HSE run on infinite-layer CaCuO2, Si(Cu) center, 1 in 8 finished: density of states within about 0.4 eV of the Fermi energy = 0.158 states/eV per atom
MVS run on tetragonal indium gallium sulfide In5GaS8 (I-4, #82), neutral Ga(i) center, 28-atom cell finished: density of states within about 0.4 eV of the Fermi energy = 0.145 states/eV per atom
r²SCAN-L run on hexagonal TiMoCN (P63mc, #186) finished: density of states within about 0.4 eV of the Fermi energy = 0.472 states/eV per atom, spin polarisation of the electronic states near the Fermi level = -3.06 %, largest local magnetic moment (spin contribution) = 0.569 Bohr magnetons
HSE run on tetragonal Ti4Zr2CoRh5 intermetallic (I4/mmm, #139) finished: density of states within about 0.4 eV of the Fermi energy = 0.413 states/eV per atom, spin polarisation of the electronic states near the Fermi level = 26.62 %, largest local magnetic moment (spin contribution) = 1.804 Bohr magnetons
LDA run on D019 Mg3Y, neutral H(i) center, 24-atom cell finished: density of states within about 0.4 eV of the Fermi energy = 0.717 states/eV per atom
GGA-PBEsol run on tetragonal WMo3Ge5Si3 (P4mm, #99), neutral V(W) center, 48-atom cell finished: density of states within about 0.4 eV of the Fermi energy = 0.236 states/eV per atom
optB86b-vdW run on trigonal lanthanum iron aluminum silicide La3FeAl3Si2 (P31m, #157), neutral V(La) center, 27-atom cell finished: density of states within about 0.4 eV of the Fermi energy = 0.680 states/eV per atom, spin polarisation of the electronic states near the Fermi level = -23.88 %, net μ_spin per cell = 2.829 Bohr magnetons, largest local magnetic moment (spin contribution) = 1.824 Bohr magnetons
HSE12s run on triclinic MgAu8Al2 intermetallic (P-1, #2), neutral V(Al) center, 33-atom cell finished: density of states within about 0.4 eV of the Fermi energy = 0.236 states/eV per atom
GFN1-xTB (tight binding) run on trigonal SnSi4C3Ge2 (P3m1, #156) finished: density of states within about 0.4 eV of the Fermi energy = 0.130 states/eV per atom
SOGGA run on trigonal barium rhodium antimonide Ba6RhSb2 (P31m, #157), neutral N(i) center, 27-atom cell finished: density of states within about 0.4 eV of the Fermi energy = 0.764 states/eV per atom
r²SCAN+rVV10 run on TaSiTe (P4/nmm) finished: density of states within about 0.4 eV of the Fermi energy = 0.407 states/eV per atom
HSE run on monoclinic hafnium triselenide (P21/m, #11) finished: density of states within about 0.4 eV of the Fermi energy = 0.019 states/eV per atom
r²SCAN run on tetragonal Hf3FePt12 intermetallic (P4/mmm, #123), neutral Pt(Hf) center (site 1 of 2), 32-atom cell finished: density of states within about 0.4 eV of the Fermi energy = 0.618 states/eV per atom, spin polarisation of the electronic states near the Fermi level = -14.84 %, largest local magnetic moment (spin contribution) = 3.704 Bohr magnetons
N12 run on trigonal NbMo3SSe7 (P3m1, #156), neutral Cu(i) center, 36-atom cell finished: density of states within about 0.4 eV of the Fermi energy = 0.302 states/eV per atom
GGA-PBEsol run on triclinic Pd4Au2Ag intermetallic (P1, #1), neutral V(Ag) center (next to 2 Ag, 2 Au and 8 Pd), 28-atom cell finished: density of states within about 0.4 eV of the Fermi energy = 1.132 states/eV per atom
r²SCAN run on Si4C3Ge (Pmn21) finished: density of states within about 0.4 eV of the Fermi energy = 0.109 states/eV per atom
GGA-PBEsol run on tetragonal calcium platinum aluminum silicide Ca2Pt4Al3Si (P-4m2, #115), neutral V(Ca) center, 30-atom cell finished: density of states within about 0.4 eV of the Fermi energy = 0.453 states/eV per atom
GGA-PBEsol run on trigonal barium lanthanum aluminum germanide BaLaAl2Ge2 (P-3m1, #164), Hg(Al) center, 1 in 8 finished: density of states within about 0.4 eV of the Fermi energy = 0.470 states/eV per atom
r²SCAN+SOC run on cubic strontium platinum germanide SrPt4Ge12 (Im-3, #204), Al(Ge) center, 1 in 24 finished: density of states within about 0.4 eV of the Fermi energy = 0.458 states/eV per atom
r²SCAN-L run on theta-TaN (P-6m2) finished: density of states within about 0.4 eV of the Fermi energy = 0.043 states/eV per atom
r²SCAN run on rhombohedral Ca2Pt3Sn intermetallic (R-3m, #166), Ni(Pt) center, 1 in 12 finished: density of states within about 0.4 eV of the Fermi energy = 0.437 states/eV per atom
GGA-PBEsol run on AgRhF5 (C2/c) finished: density of states within about 0.4 eV of the Fermi energy = 0.693 states/eV per atom, spin polarisation of the electronic states near the Fermi level = -33.79 %, largest local magnetic moment (spin contribution) = 0.400 Bohr magnetons
r²SCAN+D3(BJ)+SOC run on tetragonal LaIr2B2N (I4/mmm, #139), S(N) center, 1 in 5 finished: density of states within about 0.4 eV of the Fermi energy = 0.163 states/eV per atom
HSE run on orthorhombic Y9Zn2Ga intermetallic (Cmmm, #65) finished: density of states within about 0.4 eV of the Fermi energy = 0.940 states/eV per atom, Hill-averaged shear modulus G_H = 32.37 GPa, VRH-averaged elastic modulus E = 79.45 GPa, maximum zone-centre vibrational frequency of the computational cell = 168.3 cm⁻¹, formation energy referenced to the P4/mmm phases of Y3Zn and Y3Ga = -5.812 meV per atom, ν_H = 0.227
r²SCAN run on Mo3VSe8 (P-6m2), neutral Se vacancy (site 4 of 4), 36-atom cell (remark: doubtful: the average over energy may be far from the value at the Fermi level itself, and can even change the other way) finished: density of states within about 0.4 eV of the Fermi energy = 0.153 states/eV per atom, spin polarisation of the electronic states near the Fermi level = -15.18 %
HSE run on rhombohedral BaMg2Ag4Zn intermetallic (R-3m, #166), Pt(Ag) center (13-fold site), 1 in 16 finished: density of states within about 0.4 eV of the Fermi energy = 0.359 states/eV per atom
GGA-PBEsol run on tetragonal cobalt nickel silicide Co4NiSi5 (P4/m, #83), neutral Ni(Co) center, 30-atom cell finished: density of states within about 0.4 eV of the Fermi energy = 0.540 states/eV per atom, spin polarisation of the electronic states near the Fermi level = -1.39 %, net μ_spin per cell = 0.475 Bohr magnetons, largest local magnetic moment (spin contribution) = 0.084 Bohr magnetons
HSE run on Zr6IrTe2 (P31m) finished: density of states within about 0.4 eV of the Fermi energy = 0.489 states/eV per atom
r²SCAN-L run on cubic nickel silicide Ni7Si (Fm-3m, #225), neutral C(i) center, 32-atom cell finished: density of states within about 0.4 eV of the Fermi energy = 1.091 states/eV per atom, spin polarisation of the electronic states near the Fermi level = -38.09 %, largest local magnetic moment (spin contribution) = 0.598 Bohr magnetons
SCAN+rVV10 run on trigonal diniobium carbide (P-3m1, #164) finished: density of states within about 0.4 eV of the Fermi energy = 0.445 states/eV per atom
LDA run on Hf2S (P63/mmc) finished: density of states within about 0.4 eV of the Fermi energy = 0.502 states/eV per atom
HSE run on trigonal RuRhCo intermetallic (P3m1, #156), neutral Ru(Co) center, 27-atom cell finished: density of states within about 0.4 eV of the Fermi energy = 0.724 states/eV per atom, spin polarisation of the electronic states near the Fermi level = -7.62 %, largest local magnetic moment (spin contribution) = 2.225 Bohr magnetons